First-principles data

When perovskite CaTiO3 with 1 In for Ti and 1 F for O in 8 formula units (lowest arrangement found, stress-free, space group P1, pseudocubic axes a ≤ b ≤ c, single domain at 0 K and fixed strain) is calculated with r2SCAN+rVV10 with PBEsol's Born charges and ε∞ (remark: this method missed its lab check; functionals disagree on how polar it is; seems to include a switch that may be irreversible; the cell is polar, so this may be a frozen ferroelectric's response; r2SCAN+rVV10 overestimates undoped CaTiO3's permittivity), the permittivity between fields of ±1 MV/cm (along b) is 163, the polarization induced by 1 MV/cm (along b, in the stiffer sense) is 8.20 μC/cm², the energy density stored at 1 MV/cm (along b, in the stiffer sense) is 3.53 J/cm³, the polarization induced by 1 MV/cm (along b, in the softer sense) is 20.47 μC/cm² and the energy density stored at 1 MV/cm (along b, in the softer sense) is 6.13 J/cm³. When ion-pair production in the gas phase (e + Fe(CO)5 → CO⁺ + Fe(CO)4⁻ + e) is calculated with CCSD(T)//ωB97X-D3(BJ) (remark: not checked against measurements; some of this molecule's thresholds have a large triples correction; spin-contaminated), the thermochemical threshold energy at 0 K is 13.49 eV. When the etch step *TaBr + *Br → TaBr2(g) (the Ta is an adatom, and takes Br from the terrace) on Ta(110) with its terrace covered by 3.3 Br per nm² (A = 1.23 nm² per surface cell) is calculated with r2SCAN+rVV10 (remark: the saddle may be that of another motion), the zero-point correction to the activation barrier is -0.01 eV. When SiH2I2 on an otherwise clean Cu(100) surface (undissociated, 0.99 molecules/nm²) is calculated with r2SCAN+rVV10 (remark: at best metastable, as a reacted form is lower in r2SCAN+rVV10), the deformation energy of the surface is 0.08 eV, the deformation energy of the adsorbate is 1.82 eV, the interaction energy of the deformed adsorbate and surface is -3.41 eV, the nonlocal dispersion term of the adsorption energy is -0.55 eV, the zero-point energy change on adsorption is -0.08 eV and the highest harmonic wavenumber of the adsorbate is 1441 cm-1. We ran DFT (LDA) on layered hexagonal (held flat) AlN with Ca on 16.7% of the cation sites and Si on 16.7% of the cation sites (clamped to the wurtzite phase's (0001) plane at -1% biaxial strain, one quasi-random Al32Ca8Si8N48 cell) (remark: not checked against measurements) and found that its lattice constant a is 3.130 Å and its lattice constant c is 4.778 Å. We ran r2SCAN+rVV10 on a loss peak (mostly the scissor of NH2 bonded to Si) in the infrared difference spectrum (after less before, reacting groups only, field normal to the surface, 20 cm-1 line width) of the step N-H* + SiHCl3 → N-SiHCl2* + HCl on β-Si3N4(0001) with 6.0 NH2/nm² and 6.0 NH/nm² (A_cell = 1.5 nm²) (remark: such values missed their lab check in r2SCAN+rVV10; the product may have lower forms) and found that its harmonic wavenumber is 1528 cm-1. When the reaction O-Si(SiCl3)Cl2* + H2O → O-SiCl2(OH)* + SiHCl3 (co-reactant's ligand exchange; following O-H* + Si2Cl6 → O-Si(SiCl3)Cl2* + HCl; the grafted Si is bonded to one O of the surface; SiCl3 = trichlorosilyl) on (101) surface of α-cristobalite SiO2 with 4.9 Q³ silanols per nm² (lateral cell size 1.63 nm²) is calculated with transition-state theory on RPBE//r2SCAN+rVV10 (remark: r2SCAN+rVV10 missed its lab check on barriers; a higher saddle may lie on the way; other bonds change too), the log10 of the rate constant of crossing the barrier in s⁻¹ (from the adsorbed state, 300 °C) is -4.4 and the log10 of the rate constant of crossing the barrier in s⁻¹ (from the adsorbed state, 400 °C) is -2.0. When the reaction SiH3CH3(g) → SiH2CH3* + H* (dissociative adsorption) at the two atoms of one dimer (bare Ge and bare Ge) on clean Ge0.875Sn0.125(001)-(2×1) strained to Ge (−1.9%) (lateral cell area of 2.56 nm²) is calculated with r2SCAN+rVV10 (remark: one random arrangement of the alloy), the length of the new Si-Ge bond in the product is 2.37 Å and the length of the new H-Ge bond in the product is 1.54 Å.